Compound & Space group & Functional & Remark & Result \\
\hline
WNbIr$_{2}$O$_{8}$ & #47 & TPSS & doubtful: it includes the strain energy of another functional's geometry & formation energy -1.5 eV/atom \\
MgZnTe$_{2}$ & #26 & PBE & without LO-TO splitting & highest zone-center phonon 250 cm-1 \\